CuTiZr (No. 123) by HSE06 => elastic stiffness coefficient c33 159.9 GPa, elastic stiffness coefficient c44 71.88 GPa, ν_VRH 0.293, aggregate compressional wave velocity VP 5.480 km s⁻¹, polycrystalline shear wave velocity 2.965 km s⁻¹, Debye temperature from elastic constants 380.3 K
AlAgY (No. 187) by HSEsol+SOC => electronic DOS in a window of about ±0.4 eV centered on the Fermi energy 0.437 states/eV per atom